Calculated properties

Calculations on C7H10CuN2O6 (#2) with r2SCAN+rVV10 yield an energy above hull of 219 meV/atom, a cohesive energy of 4.68 eV/atom and a density of 2.07 g/cm³.